Calculated properties

compound & symmetry & system & functional & remark & result & measured \\
\hline
CsCaN$_3$O$_6$ & R3 & - & PBEsol+D3(BJ) & - & formation energy from the elements -1.2 eV atom⁻¹ & - \\
CsAgTe & P-6m2 & - & DFT-PBEsol & - & incompressibility 27 GPa & - \\
KF & Fm$\bar{3}$m & - & DFT-r2SCAN & - & average lattice thermal conductivity at room temperature 6.674 W/m·K; lattice thermal conductivity (κ$_{xx}$ + κ$_{yy}$ + κ$_{zz}$)/3 at room temperature with one isotope per element 6.734 W/m·K & thermal conductivity 7.1 W/(m K) (273 K, sample pressed at 8000 atm) \\
MoNi$_3$Al$_2$ & P4/mmm & - & DFT (LDA) & - & calculated energy band gap 0.0 eV & - \\
BeCdZn$_2$Se$_4$ & R3m & - & SevenNet-0 (machine-learned potential) & - & atomic volume 23 Å3/atom & - \\
HfTiW & Imma & - & DFT-r2SCAN & - & calculated energy band gap 0.0 eV & - \\
HfTi$_2$Fe$_3$Al$_6$ & Imm2 & lattice fixed to that of HfTi$_2$Ru$_3$Al$_6$ & DFT-r2SCAN & - & lowest optical-branch frequency at the BZ center (negative for an imaginary mode) 88.84 1/cm & - \\
V$_3$RuN & Pm$\bar{3}$m & - & DFT (LDA) & - & electronic density of states near the Fermi level (within about 0.2 eV) 0.805 states/eV per atom & - \\
HfW$_3$Se$_7$Te & P3m1 & - & HSE06+D3(BJ) & - & formation energy from the elements -0.7 eV atom⁻¹ & - \\
NbPd$_2$ & Immm & ε$_{biax}$ = -1% in the (100) plane & DFT (LDA) & - & electronic density of states near the Fermi level (within about 0.2 eV) 0.626 states/eV per atom; average Fermi velocity 5.227 10⁵ m/s & - \\
BaGe2 & R-3m & - & DFT-PBEsol & doubtful: two programs disagree under PBEsol & direction-averaged ω$_p$ 1.832 eV; unscreened plasma energy in the basal plane 1.591 eV; direction-averaged ρλ 70.20 10⁻¹⁶ Ω m²; basal-plane ρλ 86.08 10⁻¹⁶ Ω m² & - \\
FeCo$_2$Ga & Fm$\bar{3}$m & ε$_{biax}$ = +1.6% in the (001) plane & PET-OMat-S (machine-learned potential) & - & lowest optical-branch frequency at the BZ center (negative for an imaginary mode) 198.0 1/cm & - \\
YRhAuAg & Pmmm & - & DFT-HSE06 & - & calculated energy band gap 0.0 eV & - \\
1T-PdS2 & P-3m1 & - & DFT-HSE06 & - & electronic density of states near the Fermi level (within about 0.2 eV) 0.167 states/eV per atom; average Fermi velocity 3.642 10⁵ m/s & - \\
4H-SnS$_2$ & P6$_3$mc & pressure: 4 GPa & r2SCAN+D3(BJ) & - & unit-cell parameter a 3.609 Å; lattice constant c 11.12 Å; density ρ 4.839 g cm⁻³; average distance from each atom to its closest neighbor 2.544 Å; shortest S nearest-neighbour distance 2.543 Å; maximum distance from S to its first-shell neighbors 2.546 Å & SnS2 (berndtite, P-3m1) at ambient pressure: density 4.5 g/cm³ (synthetic); SnS2 (berndtite-4H, P63mc) at ambient pressure: a = 3.65, c = 11.8 Å \\
LiAlSiO4 & I-4 & - & DFT-PBEsol & - & m$_e$* 0.49 mₑ & - \\